Calculations on interstitial O near the interface of SiO2 on 4H-SiC(11-20) (0.8 Å into the amorphous SiO2 from interface 1, bonded to 2 Si at charge 0, bonded to 2 Si at charge -2) with r2SCAN (remark: one site in one model; includes a wider rearrangement of the stack; the defect moves or rebonds away from this site; not converged with the cell's size; its depth differs with its charge; the same calculation in HSE06 missed its lab check) yield a transition level above valence band of 4H-SiC (0/-2) of 1.60 eV.